Simulation summary

Task: estimate the HSE06 hybrid DFT result for interstitial Cu paired with a substitutional Mg impurity at the Hf site in monoclinic HfO2 (P21/c, #14).
Answer: binding energy (positive if they attract) (Fermi level at mid-gap) 1.52 eV, binding energy (positive if they attract) (Fermi level at the conduction band's bottom) 0.25 eV and binding energy (positive if they attract) (between neutral defects) 6.72 eV